DFT results

Task: estimate the PW91 result for orthorhombic HfSnO₄(100) surface [Cmmm] (film thickness 13.6 Å).
Answer: conduction band minimum below the vacuum level 6.0 eV